Simulation summary

formula & space group & theory & remark & highest zone-center phonon [cm-1] \\
\hline
WReS$_{3}$Se & P3m1 & r2SCAN+D3(BJ) & without LO-TO splitting & 436 \\